Calculated properties

Formula & Space group & Functional & Volume per atom [Å³/atom] \\
\hline
BaAl$_{2}$PbO$_{6}$ & R32, rhombohedral & DFT (PBE) & 11.7 \\
Sr$_{2}$TiMoS$_{6}$ & I4/m, tetragonal & MACE-MPA-0 (machine-learned potential) & 21.6 \\